Computed values

DFT-r2SCAN gives orthorhombic Cu3Pd3Au6In4 in Fmmm, no. 69 (remark: doubtful: the cell and its end members may not have kept one structure) an E_mix (ref. Pd3Au3In2 and Cu3Au3In2, both Pmmm) of -0.929 meV atom⁻¹.